Computed values

| Crystal | Space group | System | Method | Remark | Result |
|---|---|---|---|---|---|
| Ca1 Se3 Sn2 | Immm | - | AM05 | - | electron effective mass 0.17 m_0 |
| Au3 Ca2 Ga1 | Pmm2 | - | r2SCAN | doubtful | mean density of states in a window of roughly ±0.2 eV centred on E_F 0.457 states/eV per atom |
| Ba2 Cd1 O6 Se1 | Fm-3m | - | r2SCAN | - | E_form -1.95 eV atom⁻¹ |
| Al3 As6 Ga2 In1 | P3m1 | - | r2SCAN+D3(BJ)-ATM | - | mean atomic volume 23.5 Å3/atom |
| Cs2Cd2SnTe4 | C2/m | -1% uniaxial strain along [100] | r2SCAN | - | mean atomic volume 38.7 Å3/atom |
| K2ZnCdSTe2 | Cm | - | r2SCAN | - | static relative permittivity 11.1 |
| SrMg2SnSi | I4mm | - | PET-OMAD-S (machine-learned potential) | - | bulk modulus K 45 GPa |
| AlPSe3 | C2/m | - | HSE06+D3(BJ) | - | E_form -0.42 eV atom⁻¹ |
| Br1 Ca4 I1 N2 | R-3m | - | SCAN | - | E_form -1.58 eV atom⁻¹ |
| Cu1 La1 Ni1 Sc1 | Amm2 | - | PET-OMat-S (machine-learned potential) | - | mean atomic volume 20.5 Å3/atom |
| Al1 Cu1 Ni1 Ti1 | F-43m | - | LDA | - | mean density of states in a window of roughly ±0.2 eV centred on E_F 0.516 states/eV per atom; average band velocity magnitude at E_F 3.142 10⁵ m/s |
| Ag2 Ca3 Pd1 | P4/mmm | - | PET-MAD-S 1.6 (machine-learned potential) | without LO-TO splitting | top zone-centre optical mode 209 1/cm |
| InGa2N2As | P3m1 | at 10 GPa | OFR2 | - | computed bandgap energy 0.00 eV |
| α-GeTe | - | under uniaxial strain of +1% in the [1-100] direction, other dimensions fixed | HSE06 | - | computed E_g^dir 1.044 eV; E_strain 0.794 meV per atom; axial stress under uniaxial loading (tensile positive) 0.921 GPa |
| Ge1 Ir2 Sb1 | Pmc2_1 | - | PBEsol | - | mean atomic volume 17.2 Å3/atom |
| As1 Ga1 In2 Sb2 | I-4m2 | - | r2SCAN | without LO-TO splitting | top zone-centre optical mode 213 1/cm |